Computed values

[GW (G₀W₀@HSE06)] titanium rhodium arsenide (TiRhAs) (space group F-43m, cubic): calculated band gap Eg = 1.42 eV
[HISS] La3Cd2 intermetallic (space group I4/mmm, tetragonal): calculated band gap Eg = 0.00 eV